Simulation summary

compound & space group & system & functional & remark & result \\
\hline
HfO2 on (001) silicon & - & added F atom (bonded to 1 Si at 1.61 Å; 0.9 Å into the amorphous HfO2 from the interface) at a Si dangling bond (backed by three Si) with added F (charge 0; 0.1 Å into the amorphous HfO2 from the interface) in a stack & HSE06 & one small model of the interface & q_F (IAO, ground state) -0.53 e \\
CoF2(110) facet & - & reaction Co(hfac)2* → Co vacancy + Co(hfac)2(g) at a top Co atom (originally bonded to 5 F), surface unit cell of 1.25 nm² & RPBE//r2SCAN+rVV10 & not checked against measurements; another spin state is close in energy; its electronic state is in doubt & E_des of the etch product -1.46 eV \\
ordered Hf0.5Zr0.5O2 & Pc, #7 & Ga replacing Hf next to Ta replacing Hf, polar orthorhombic phase, Hf and Zr in alternate (001) planes, charge +1, spin 1/2, about C1 symmetry, nucleus: O with 1 Ga at 2.02 Å, 1 Zr at 2.35 Å and 1 Hf at 2.37 Å, with the most spin & r2SCAN on HSE06 geometries & a lower, rearranged state exists & ¹⁷O quadrupole coupling constant -11.1 MHz; atomic spin population (Voronoi partitioning) 0.718 electrons \\
monoclinic zirconia & P21/c, #14 & C replacing O next to Ga replacing Zr, q = +2, S = 1/2, 3-fold coordinated O site with a mean Zr–O distance of 2.09 Å, approximate C1 symmetry & r2SCAN on HSE06 geometries & - & total spin population on the C atoms 0.47 electrons; total spin population on the Ga atoms 0.03 electrons; total spin population on the O atoms 0.29 electrons; total spin population on the Zr atoms 0.20 electrons \\
monoclinic HfO2(001) after fluorination, with 7.6 F atoms/nm² in bridge sites & - & F atom (in F3Si; bonded to Si, and to Hf of the surface) of reacted SiF4 (split into F3Si (on Hf and O) and F (on Hf)), surface coverage 0.95 nm⁻² & r2SCAN on r2SCAN+rVV10 geometries & one of several forms of this termination; the surface is metastable, as it has a lower form; other products may be lower & initial-state Bader charge of F (no core hole) -0.83 e; Bader atomic charge q(F) in the core-hole final state, hole charge counted -0.03 e; screening electrons gained by the adsorbate with the core hole (Bader count, which overstates charge transfer) 0.14 \\
amorphous phase of In-Ga-Zn-O with 3:2:1 cation stoichiometry & - & O atom (bonded to 2 In and 1 Ga; 3.97 Å from the defect) at interstitial H (charge -1; as a hydroxyl; nearest metals In at 2.6 Å, Zn at 2.6 Å, In at 2.7 Å, Ga at 2.8 Å and Ga at 3.0 Å) & r2SCAN & such values missed their lab check; a learned potential made the glass; it may ionize in a larger cell; metals trap two of the electrons, and in HSE06 such forms are almost never as stable as charge +1 & ¹⁷O NMR quadrupolar coupling parameter C_Q 4.13 MHz; η_Q 0.52 \\
x = 1.75 composition of a-SiOₓ modeled by Si40O70 & - & reaction Si-Si + H2 → Si-H + H-Si of one molecule with one Si-Si bond, for a typical Si–Si bond of 2.35 Å, with 3 O and 1 Si neighbors on the attacked atom and 3 O and 1 Si on the leaving atom, whose other bonds make angles of 105°, 112° and 116° with this bond & r2SCAN on r2SCAN+rVV10 geometries & the same calculation in r2SCAN+rVV10 missed its lab check on reaction energies; the glass is a bond-switching model & overall reaction energy from the free gas molecule and guest-free glass to the product (negative if downhill) 0.19 eV \\
alpha-alumina & R-3c, #167 & Hf replacing Al next to an Al vacancy defect, charge +1, spin 3/2, about C1 symmetry, nucleus: Al with 6 O at 1.83 to 1.96 Å, 3.71 Å from the atom with the most spin & r2SCAN on HSE06 geometries & the ground state is unsure; the isotropic part lacks core polarization & a_iso(²⁷Al) -11.7 MHz; ²⁷Al anisotropic hyperfine constant b (A∥ = a + 2b) -0.36 MHz \\
interstitial C defect in the near-interface region of an Al2O3/4H-SiC(0001) stack & - & d = 4.0 Å into a-Al2O3, interface 2 (4H-SiC C face, (000-1)), 1Al+2O bonded at charge +2, 5Al bonded at charge -4 & TASK & one site in one model; includes a wider rearrangement of the stack; its depth differs with its charge; the same calculation in HSE06 missed its lab check & trap energy E_T − E_V for the 0/-3 transition, with E_V of 4H-SiC 2.06 eV \\
wurtzite gallium nitride & - & Re replacing Ga, charge +2, spin 1, about C3v symmetry, nucleus: N with 4 Ga at 1.93 to 1.96 Å, 3.77 Å from the atom with the most spin, mean of 6 alike & PBEsol on HSE06 geometries & the sign means little, as η is near 1 & ¹⁴N nuclear quadrupole coupling constant -0.17 MHz \\
hydroxylated wurtzite ZnO(10-10) with 3.0 terminal OH, 3.0 bridging OH and 3.0 H2O per nm² & - & Si atom (in C3H9Si; bonded to 3 C, and to O of the surface) of reacted SiMe3Cl (split into C3H10OSi (with OH from the slab, with no bond to the surface) and Cl (on Zn)), surface coverage 0.75 nm⁻² & r2SCAN+rVV10 & other products may be lower & minimum Si–C bond length 1.86 Å; longest Si-C bond distance 1.87 Å; length of the Si-O bond to the substrate 1.68 Å; Δz above the uppermost heavy atom of the adsorbate-free surface 2.3 Å \\
(100)-oriented Si0.5Ge0.5 in the 2×1 dimer reconstruction with one chemisorbed H at every dimer atom & - & Si atom (in Cl3Si; bonded to 3 Cl, and to Si of the surface) of the adsorbed product of the step Si-H* + SiCl4 → Si-SiCl3* + HCl, surface coverage 0.82 nm⁻² & r2SCAN ΔSCF on r2SCAN+rVV10 geometries & its lab check passed, but had no case like this; one random arrangement of the alloy; the product may have lower forms & Si 2p3/2 binding energy (referenced to the vacuum level of the adsorbate-free surface, calibrated to one measured line) 106.96 eV; silicon 2p3/2 core-electron binding energy shift (ΔCEBE) from the same level in the substrate 3.01 eV; Si 2p3/2 BE shift from the substrate line (initial-state part only) 2.00 eV; Si 2p3/2 final-state shift vs. the substrate line 1.01 eV \\
vapor-phase conversion of ScH2Br and BH3 into ScH3 and BH2Br by exchange of ligands & - & - & collision-limit rate theory on PBE0-D3(BJ)//ωB97X-D3(BJ) & not checked against measurements; no saddle was found, and the real rate may be far lower; the pair may be trapped as a complex & log10 of an upper bound on the high-pressure-limit rate coefficient in cm³ molecule⁻¹ s⁻¹ at 100 °C -29.1; log10 of an upper bound on the high-pressure-limit rate coefficient in cm³ molecule⁻¹ s⁻¹ at 200 °C -24.9; log10 of an upper bound on the high-pressure-limit rate coefficient in cm³ molecule⁻¹ s⁻¹ at 300 °C -22.2; log10 of an upper bound on the high-pressure-limit rate coefficient in cm³ molecule⁻¹ s⁻¹ at 400 °C -20.2 \\
Se-doped InN (P63mc, 6.25% of N sites substituted, 2.0×10²¹ cm⁻³) & - & regularly spaced neutral dopants, constrained to the pristine r2SCAN cell, no SO coupling & HSE06 on r2SCAN geometries & not checked against measurements & VBM energy of the doped crystal relative to the pristine VBM, after alignment at the host cores -0.072 eV; unfolded spectral weight of the valence band maximum 94 %; atom-projected weight of Se at the valence band edge E_V 4.2 %; CBM shift upon doping, with host-core alignment -0.200 eV; unfolded weight at the conduction band edge E_c 94 %; atom-projected weight of Se at the conduction band edge E_C 1.5 % \\
amorphous In-Ga oxide (In:Ga = 1:1) & - & O atom (bonded to 3 Ga at 1.84 to 2.01 Å), defect-free, quenched sample 5 & r2SCAN with semicore states & such values missed their lab check; a learned potential made the glass & ¹⁷O NMR quadrupolar coupling parameter C_Q 5.15 MHz \\
RhAl & Pm-3m & Cd migration by the vacancy mechanism, on Al's site, paired with a vacancy of Al & RPBE on r2SCAN geometries & not checked against measurements & binding energy of the solute–vacancy pair (positive values mean binding) -0.03 eV \\